compound; symmetry; case; functional; result
In3Al3P5Sb; Cm; -; GGA-PBEsol; lowest zone-centre optic mode frequency (negative when imaginary) 46.44 cm⁻¹
RbIrS2; P-3m1; -; r²SCAN; static dielectric constant κ 9.7
Cd3Sb2; P-3m1; -; PET-MAD-S 1.6 (machine-learned potential); "C44 9.23 GPa; Poisson's ratio ν_H in the Hill approximation 0.410; longitudinal sound speed in the polycrystalline material 2.825 km/s; speed of sound (shear waves, polycrystal) 1.106 km/s; θ_D from the mean sound velocity 123.8 K"
NaLi3B2F10; C2/m; -; GGA-PBEsol; incompressibility 30 GPa
TaIrSi; F-43m; -0.75% biaxial strain in the (001) plane; evGW0@r²SCAN; calculated lowest direct band-gap energy E_dir 2.057 eV
TaNb2AsP2; Imm2; -; GGA-PBEsol; volume per atom 16.0 Å^3/atom
PdPt7Si4; I-42m; -; HSE; calculated band gap 0.00 eV
Al2AsSb; P3m1; -1.2% isotropic strain within the (10-10) plane; PET-MAD-S 1.6 (machine-learned potential); volume per atom 25.8 Å^3/atom